Relaxed structures from a DFT study of Sb on S's site in Ge4Se3S (P-1)

They can include metastable forms and reference structures, such as a clean host or a free molecule. Learned potentials proposed many of the starting structures, and made any amorphous part.

A periodic cell (Ge32S7SbSe24, charge +1), relaxed in DD-RSH-CAM:
64
Lattice="-11.7588 0.0165 -0.0215 3.5389 -2.9523 -10.8487 -3.7098 -11.5476 0.0072" pbc="T T T"
Ge -11.786 -13.414 -9.577
Ge -5.9 -13.415 -9.535
Ge -9.317 -10.568 -9.469
Ge -6.952 -7.65 -9.532
Ge -1.058 -7.645 -9.503
Ge -4.557 -4.803 -9.463
Ge 1.324 -4.783 -9.464
Ge -3.425 -10.582 -9.404
Se -8.406 -13.81 -9.267
Se -0.088 -10.9 -9.273
Se -9.445 -8.029 -9.258
Se -7.074 -5.125 -9.302
Se -2.519 -13.8 -9.227
Se -5.968 -10.885 -9.194
Se -3.544 -8.049 -9.152
Se -1.193 -5.109 -9.23
S -8.893 -10.934 -7.09
S -9.971 -5.134 -7.114
S -4.146 -5.127 -7.091
Se -7.644 -2.193 -7.077
S -2.966 -10.931 -7.04
Se -6.572 -7.951 -7.025
Se -0.636 -7.966 -7
Se -1.769 -2.198 -7.029
Ge -8.815 -13.341 -6.757
Ge -12.335 -10.516 -6.77
Ge -7.593 -4.744 -6.808
Ge -2.943 -13.335 -6.713
Ge -6.524 -10.512 -6.718
Ge -9.883 -7.544 -6.741
Ge -4.066 -7.516 -6.681
Ge -1.751 -4.735 -6.734
Ge 0.346 -4.15 -4.366
Ge -12.587 -12.564 -4.322
Ge -4.367 -9.753 -4.181
Ge -2.018 -7.003 -4.186
Ge -3.152 -1.143 -4.173
Ge -10.202 -9.698 -4.135
Se -4.324 -12.288 -3.895
Ge -7.954 -6.804 -3.927
Ge -5.574 -3.903 -3.908
Se -10.119 -12.236 -3.804
S -1.99 -9.381 -3.809
S -7.859 -9.251 -3.79
Se -11.268 -6.601 -3.835
Se -5.453 -6.417 -3.795
Sb -8.791 -3.683 -3.778
S -3.151 -3.551 -3.839
Se -11.803 -3.603 -1.851
Se -9.436 -0.73 -1.782
Se -4.883 -9.352 -1.676
Se -2.456 -6.455 -1.685
Se -10.792 -9.363 -1.628
Se -3.543 -0.666 -1.646
Ge -13.309 -9.754 -1.464
Ge -2.559 -3.917 -1.5
Ge -7.4 -9.674 -1.416
Se -8.312 -6.553 -1.429
Se -5.853 -3.566 -1.42
Ge -0.154 -1.118 -1.424
Ge -10.871 -6.843 -1.284
Ge -4.93 -6.848 -1.272
Ge -6.029 -1 -1.261
Ge -8.317 -4.05 -1.094
